Calculated properties

MACE-MPA-0 (machine-learned potential) gives MnP-type iridium monosilicide (+6.75% shear, axes [100] and [010]) an energy relative to the unstrained structure of 21.36 meV/atom and a shear stress of 6.811 GPa.

PBE gives tetragonal Y2RhZn [P4/mmm] (+1.5% equibiaxial strain in (001)) an energy relative to the unstrained structure of 3.330 meV/atom and an average in-plane stress (tensile positive) of 1.834 GPa.